{"compound": "Ni(cyclo[CCHCHCHCH])Cp adsorbed on Ni/Si-terminated NiSi(010) (axes b < a < c)", "method": "optB88-vdW//rev-vdW-DF2", "remark": "the same calculation in rev-vdW-DF2 missed its lab check; an adsorbate's ring lies on the surface, and has nearly left its metal", "formation energy relative to Ni(s), CH4(g) and H2(g) [eV]": 9.64}
{"compound": "an O vacancy near the interface of amorphous La2O3 on amorphous HfO2", "system": "3.5 Å into the amorphous La2O3 from interface 1, at a site bonded to 4 La, Fermi level at the VBM of amorphous La2O3, against O2 molecules", "method": "r2SCAN", "remark": "one site in one model; includes a wider rearrangement of the stack; not converged with the cell's size; not checked against measurements", "defect formation energy in charge state +1 [eV]": 3.03}
{"compound": "SiH3 adsorbed on Si-terminated Mo3Si(110) precovered with 8.9 Cl per nm²", "system": "1.35 nm² cell", "method": "optB88-vdW//rev-vdW-DF2", "remark": "the same calculation in rev-vdW-DF2 missed its lab check on clean surfaces; the layer rearranges into a higher form than its reference, and a lower one may exist", "E_form using SiH4 gas and H2 gas as references [eV]": 0.71, "ΔΔE_ads vs. clean surface (positive = weaker binding) [eV]": 1.69}
{"compound": "SiH3 on tetragonal WSi2(112), Si-terminated, precovered with CH3 (4.8 nm⁻²)", "system": "1.24 nm² surface supercell", "method": "r2SCAN+rVV10//rev-vdW-DF2", "remark": "the same calculation in rev-vdW-DF2 missed its lab check on clean surfaces", "E_form using SiH4 gas and H2 gas as references [eV]": -0.17}